We ran HSE06 on the (001) surface of LiCaSb (Pnma) (8.2 Å film) and found that its electron affinity is 1.76 eV. We ran optB88-vdW on Ga substituting for Al (next to 4 Al, 4 Nb and 4 Ti) in Ti3NbMoAl3 (P4mm) (1 in 12) and found that its DOS within ~0.4 eV of E_F is 0.964 states/eV per atom.